First-principles data

ZrN [Fm-3m, no. 225], point defect Ir_{Zr}, element-rich limits at μi = μi(pure element) or where a vacancy formation energy reaches zero, other compounds neglected / PBEsol on r2SCAN geometries (remark: not checked against measurements) / dissolution energy of Ir from bulk Ir (Zr-rich) 5.52 eV / dissolution energy of Ir from bulk Ir (N-rich) 2.55 eV
Ta [Im-3m], Sb on Ta's site / PBEsol on r2SCAN geometries (remark: not checked against measurements) / dissolution energy of Sb, referenced to bulk Sb -0.21 eV